Calculated properties

Compound, Symmetry, Functional, Remark, Alloy formation enthalpy from the Cm parent compounds In2S3 and In2Se3 [meV atom⁻¹]
In4SeS5, "Cm, No. 8", optB88-vdW, doubtful: it includes the strain energy of another functional's geometry, 3.086